{"compound": "In3Ag2", "system": "(0001) thin film, about 12 Å thick", "method": "PBEsol", "remark": "doubtful", "near-Fermi-level density of states (DOS, window half-width ≈ 0.2 eV) [states/eV per atom]": 0.511}
{"compound": "PtMnAs(110)", "space_group": "F-43m, #216", "system": "10.5 Å film", "method": "PBE", "near-Fermi-level density of states (DOS, window half-width ≈ 0.2 eV) [states/eV per atom]": 0.385, "spin polarisation in the vicinity of the Fermi level [%]": 56.66, "maximum site-projected spin moment [μ_B]": 3.893}
{"compound": "WHfO4(100)", "space_group": "P-1, #2", "system": "15.0 Å film", "method": "PBE", "near-Fermi-level density of states (DOS, window half-width ≈ 0.2 eV) [states/eV per atom]": 0.318}
{"compound": "NbC", "system": "(001) thin film, about 9 Å thick, with Cr for the outermost Nb", "method": "LDA", "near-Fermi-level density of states (DOS, window half-width ≈ 0.2 eV) [states/eV per atom]": 0.710, "spin polarisation in the vicinity of the Fermi level [%]": 45.70, "maximum site-projected spin moment [μ_B]": 1.355}
{"compound": "InBiAsSb(11-20)", "space_group": "R3m, #160", "system": "6.2 Å film", "method": "PBEsol", "remark": "doubtful", "near-Fermi-level density of states (DOS, window half-width ≈ 0.2 eV) [states/eV per atom]": 0.509}
{"compound": "MnTe(110)", "space_group": "Fm-3m, #225", "system": "9.9 Å film", "method": "PBEsol", "remark": "not the ground state", "near-Fermi-level density of states (DOS, window half-width ≈ 0.2 eV) [states/eV per atom]": 0.762, "spin polarisation in the vicinity of the Fermi level [%]": -33.65, "maximum site-projected spin moment [μ_B]": 3.977}
{"compound": "Ta3Hf2C5", "space_group": "Immm, #71", "method": "PBE", "near-Fermi-level density of states (DOS, window half-width ≈ 0.2 eV) [states/eV per atom]": 0.292}
{"compound": "SrCdSi3", "space_group": "I4mm", "method": "r2SCAN+D4", "near-Fermi-level density of states (DOS, window half-width ≈ 0.2 eV) [states/eV per atom]": 0.296}
{"compound": "monoclinic WP2(100)", "system": "7.4 Å film", "method": "optB88-vdW", "near-Fermi-level density of states (DOS, window half-width ≈ 0.2 eV) [states/eV per atom]": 0.554}
{"compound": "PdNi2", "space_group": "P-3m1", "method": "PBE", "near-Fermi-level density of states (DOS, window half-width ≈ 0.2 eV) [states/eV per atom]": 1.538, "average v_F [10⁵ m/s]": 2.694, "spin polarisation in the vicinity of the Fermi level [%]": -76.33, "maximum site-projected spin moment [μ_B]": 0.749}
{"compound": "MnP-type NiGe(001)", "system": "5.7 Å film", "method": "PBEsol", "near-Fermi-level density of states (DOS, window half-width ≈ 0.2 eV) [states/eV per atom]": 0.565}
{"compound": "AlAg(11-20)", "space_group": "P-6m2, #187", "system": "8.9 Å film", "method": "PBEsol", "near-Fermi-level density of states (DOS, window half-width ≈ 0.2 eV) [states/eV per atom]": 0.367}
{"compound": "TiSi", "space_group": "Cmmm, #65", "method": "PBE", "near-Fermi-level density of states (DOS, window half-width ≈ 0.2 eV) [states/eV per atom]": 0.542}
{"compound": "TiZrGe2Si2(100)", "space_group": "C2, #5", "system": "4.4 Å film", "method": "PBE", "near-Fermi-level density of states (DOS, window half-width ≈ 0.2 eV) [states/eV per atom]": 0.590}
{"compound": "AlMn2Y2Sb(010)", "space_group": "Amm2, #38", "system": "5.9 Å film", "method": "PBEsol", "near-Fermi-level density of states (DOS, window half-width ≈ 0.2 eV) [states/eV per atom]": 0.978, "spin polarisation in the vicinity of the Fermi level [%]": -33.61, "maximum site-projected spin moment [μ_B]": 3.515}
{"compound": "Ti2WZrC4", "space_group": "R-3m, #166", "method": "r2SCAN+rVV10", "near-Fermi-level density of states (DOS, window half-width ≈ 0.2 eV) [states/eV per atom]": 0.241}